DFT results

| formula | space group | theory | calculated minimum direct band gap [eV] |
|---|---|---|---|
| Pt3HgO6 | Cmmm | GW (G0W0@PBEsol) | 0.867 |